First-principles data

amorphous phase of In-Ga-Zn-O with 1:3:6 cation stoichiometry, Zn atom (neighbours O at 1.91, 1.92, 2.06 and 2.29 Å; nearest metal Ga at 2.95 Å; 4.7 Å from the defect) at an O vacancy (charge +1; the missing O was bonded to 1 Ga and 3 Zn; nearest metals Ga at 1.8 Å, Zn at 1.9 Å, Zn at 2.3 Å, Zn at 2.7 Å and Zn at 3.0 Å) by r²SCAN (remark: not checked against measurements; a learned potential made the glass; the isotropic part lacks core polarization; this form is never the stable one in HSE06) => isotropic ⁶⁷Zn hyperfine coupling 15.1 MHz, principal ⁶⁷Zn hyperfine value (smallest in size) 14.5 MHz, principal ⁶⁷Zn hyperfine value (middle in size) 14.8 MHz, principal ⁶⁷Zn hyperfine value (largest in size) 15.9 MHz
amorphous form of InGaZnO4, Zn atom (neighbours O at 1.87, 1.89 and 1.90 Å; nearest metal In at 2.99 Å; 2.36 Å from the defect) at an O vacancy holding one H (charge 0; as H on metal; the missing O was bonded to 2 In and 1 Zn; nearest metals In at 1.9 Å, In at 2.2 Å, Zn at 2.4 Å, Ga at 3.4 Å and Ga at 3.6 Å) by HSE06 on r2SCAN geometries (remark: not checked against measurements; a learned potential made the glass; it may ionize in a larger cell; the isotropic part lacks core polarization; this form is never the stable one in HSE06) => isotropic ⁶⁷Zn hyperfine coupling 55.1 MHz, principal ⁶⁷Zn hyperfine value (smallest in size) 49.0 MHz, principal ⁶⁷Zn hyperfine value (middle in size) 51.7 MHz, principal ⁶⁷Zn hyperfine value (largest in size) 64.6 MHz
amorphous oxide of Ga and Zn in the atomic ratio 1:2, Zn atom (neighbours O at 1.91, 1.97, 2.06, 2.10 and 2.47 Å; nearest metal Zn at 2.91 Å; 3.53 Å from the defect) at interstitial H (charge 0; as H on metal; nearest metals Zn at 1.9 Å, Zn at 1.9 Å, Zn at 2.8 Å, Ga at 2.9 Å and Ga at 3.4 Å) by HSE06 on r2SCAN geometries (remark: a learned potential made the glass; the structure isn't a minimum in HSE06; the isotropic part lacks core polarization; this form is never the stable one in HSE06) => isotropic ⁶⁷Zn hyperfine coupling -3.0 MHz, principal ⁶⁷Zn hyperfine value (smallest in size) -1.9 MHz, principal ⁶⁷Zn hyperfine value (middle in size) -3.3 MHz, principal ⁶⁷Zn hyperfine value (largest in size) -3.7 MHz
amorphous Ga-Zn oxide (Ga:Zn = 1:5), Zn atom (neighbours O at 1.92, 1.96, 1.99 and 2.10 Å; nearest metal Zn at 2.79 Å; 4.49 Å from the defect) at an O vacancy (charge +1; the missing O was bonded to 1 Ga and 3 Zn; nearest metals Ga at 1.5 Å, Zn at 1.9 Å, Zn at 2.2 Å, Zn at 2.3 Å and Zn at 3.4 Å) by HSE06 on r2SCAN geometries (remark: not checked against measurements; a learned potential made the glass; the isotropic part lacks core polarization; this form is never the stable one in HSE06) => isotropic ⁶⁷Zn hyperfine coupling 7.9 MHz, principal ⁶⁷Zn hyperfine value (smallest in size) 6.9 MHz, principal ⁶⁷Zn hyperfine value (middle in size) 7.1 MHz, principal ⁶⁷Zn hyperfine value (largest in size) 9.6 MHz
amorphous phase of In-Ga-Zn-O with 1:1:2 cation stoichiometry, Zn atom (neighbours O at 1.93, 1.95, 1.95 and 2.12 Å; H at 1.96 Å; nearest metal Zn at 2.98 Å; 1.96 Å from the defect) at interstitial H (charge 0; as H on metal; nearest metals Zn at 1.7 Å, Zn at 2.0 Å, Ga at 2.6 Å, Ga at 3.3 Å and In at 3.3 Å) by HSE06 on r2SCAN geometries (remark: a learned potential made the glass; the structure isn't a minimum in HSE06; the isotropic part lacks core polarization; this form is never the stable one in HSE06) => isotropic ⁶⁷Zn hyperfine coupling -40.9 MHz, principal ⁶⁷Zn hyperfine value (smallest in size) -33.1 MHz, principal ⁶⁷Zn hyperfine value (middle in size) -42.9 MHz, principal ⁶⁷Zn hyperfine value (largest in size) -46.6 MHz
amorphous phase of In-Ga-Zn-O with 1:3:2 cation stoichiometry, Zn atom (neighbours O at 1.97, 1.98, 2.07 and 2.07 Å; nearest metal Zn at 3.04 Å; 2.32 Å from the defect) at an O vacancy (charge +1; the missing O was bonded to 1 In, 1 Ga and 2 Zn; nearest metals Ga at 1.6 Å, Zn at 1.9 Å, Zn at 2.3 Å, In at 2.7 Å and Ga at 3.5 Å) by HSE06 on r2SCAN geometries (remark: not checked against measurements; a learned potential made the glass; the isotropic part lacks core polarization; this form is never the stable one in HSE06) => isotropic ⁶⁷Zn hyperfine coupling -5.1 MHz, principal ⁶⁷Zn hyperfine value (smallest in size) -4.3 MHz, principal ⁶⁷Zn hyperfine value (middle in size) -5.2 MHz, principal ⁶⁷Zn hyperfine value (largest in size) -5.6 MHz